{"compound": "metallic silver", "system": "thin (001)-oriented layer, about 12 Å thick, with Cu for the outermost Ag", "method": "PBE", "electronic density of states near the Fermi level (within about 0.2 eV) [states/eV per atom]": 0.285}
{"compound": "HfMoSi (hafnium molybdenum silicide)", "space_group": "Pnma", "system": "(010)-oriented surface, 3.5 Å film", "method": "PBEsol", "electronic density of states near the Fermi level (within about 0.2 eV) [states/eV per atom]": 0.748}
{"compound": "Co-Cu-Al compound CoCuAl", "system": "thin (100)-oriented layer, about 7 Å thick", "method": "PBEsol", "remark": "doubtful", "electronic density of states near the Fermi level (within about 0.2 eV) [states/eV per atom]": 0.993}
{"compound": "GeSi2C2Sn", "space_group": "Imm2", "system": "(100) surface, 4.7 Å film", "method": "r2SCAN", "electronic density of states near the Fermi level (within about 0.2 eV) [states/eV per atom]": 0.323}